Calculated properties

We ran r2SCAN on a pair made of B replacing Si and a vacancy on the O sublattice (B_Si–V_O) in alpha-quartz silica (charge +1, C1 symmetry, local vibrational mode: the 2nd highest of 4) (remark: its lab check passed, but had no case like this) and found that its harmonic wavenumber is 1331 cm-1 and its harmonic wavenumber (¹⁰B in place of ¹¹B at the defect's B) is 1368 cm-1.
We ran rev-vdW-DF2 on the band of the antisymmetric Mo-F stretch of F bonded to Mo (the lower in wavenumber of 2 such; 2 modes per cell) at the reacting site after the step O-MoF5* + H2O → O-MoF4(OH)* + HF (earlier: MoF6 binds at O-H and loses F as HF) on hydroxylated α-Al2O3(0001) (15.3 bridging OH/nm²) (1.4 nm² cell) (remark: such values missed their lab check in r2SCAN+rVV10; the product may have lower forms; less sure, as it couples to atoms that were held) and found that its harmonic wavenumber (intensity-weighted mean) is 549 cm-1.